[r²SCAN] Bi3AlSb2O11 (space group #7): shear modulus = 70 GPa, Young's modulus = 174 GPa
[r²SCAN] Hf5Si3 (space group #193): formation energy = -0.79 eV/atom [expt.: formation enthalpy = -559 kJ/mol (298 K)]
[r2SCAN+U] CrGeSbO6 (space group #113): shear modulus = 115 GPa, Young's modulus = 293 GPa
[r²SCAN] Mn6CoRu (space group Cmmm), no spin: calculated band gap = 0.00 eV